With DD-r2SCANH, we obtain for rhombohedral Ca2AgO6I (R3, no. 146) a calculated energy gap of 4.15 eV.
With r2SCAN+SOC, we obtain for orthorhombic V6Pd2CuAu (Amm2, no. 38) a calculated energy gap of 0.00 eV.
With PBEsol+DMFT, we obtain for orthorhombic BiMoN3 (Cmcm, no. 63) a calculated energy gap of 0.71 eV.
With hybrid DFT (HSE06), we obtain for MgZnSe2 (R-3m) a calculated energy gap of 1.21 eV.
With rVV10, we obtain for monoclinic ordered HgTeSe0.5S1.5 (Cm, no. 8) a calculated energy gap of 0.28 eV.
With MS-B86bl, we obtain for triclinic scandium dioxide (P-1, no. 2) a calculated energy gap of 0.00 eV.
Calculations on tetragonal Al4NP2Sb (P-4m2, no. 115) (-1.6% equibiaxial strain in (110)) with hybrid DFT (HSE06) yield a calculated energy gap of 0.86 eV.
Calculations on Ba3Cu2Cd2As4 (P-3m1) with hybrid DFT (HSE06) yield a calculated energy gap of 0.88 eV.
Calculations on orthorhombic beryllium silicon nitride (Pna21, no. 33) (+0.8% equibiaxial strain in (001)) with evGW0@r2SCAN yield a calculated energy gap of 7.06 eV.
With TASK, we obtain for Ba2LaRuO6 (R-3) (-1% uniaxial strain along [0001]) (remark: not the ground state) a calculated energy gap of 1.32 eV.
Calculations on HfCo2B2 (I4/mmm) with DFT (r2SCAN) yield a calculated energy gap of 0.00 eV.
With HSE03, we obtain for orthorhombic Ba2Au2Zn (Immm, no. 71) (fixed Ba2Rh2Zn cell) a calculated energy gap of 0.00 eV.
Calculations on monoclinic BaAg2SnS2Se2 (C2, no. 5) with WC yield a calculated energy gap of 0.19 eV.
Calculations on monoclinic RuAsS (P21/c, no. 14) (fixed RuAsSe cell) with DFT (r2SCAN) yield a calculated energy gap of 0.96 eV. When unstrained RuAsS (arsenopyrite type, P21/c) is measured, the optical gap is 1.2 eV (298 K, approximate, diffuse reflectance).
Calculations on trigonal In5AlAs3P3 (P3m1, no. 156) with DFT (r2SCAN) yield a calculated energy gap of 0.72 eV.
Calculations on tetragonal chromium disilicide (I4/mmm, no. 139) with r2SCAN+SOC yield a calculated energy gap of 0.00 eV. Experiment gives CrSi2 (C40 hexagonal, P6222) a band gap of 0.35 eV (indirect).